Simulation summary

When a single phosphorus atom on the (100) face of silver is calculated with r²SCAN+rVV10, the shortest distance to an Ag atom at the most stable adsorption site is 2.45 Å, the h_ad at the global-minimum site (zero at the clean surface's outermost atom) is 1.27 Å, the Bader charge at the lowest-energy site is -0.36 e and the size of the adatom's Hirshfeld spin moment at its lowest-energy binding site is 0.00 μB.